Simulation summary

## RuO2 (P42/mnm), Pd substituting for Ru, 1 in 8
DFT-PBEsol results
average DOS within approximately ±0.4 eV of the Fermi level: 0.581 states/eV per atom

## tetragonal Cu$_{3}$AsS$_{4}$, Se atom occupying a Cu lattice site (site 1 of 2), 1 in every 12 substituted
DFT-PBEsol results
average DOS within approximately ±0.4 eV of the Fermi level: 0.430 states/eV per atom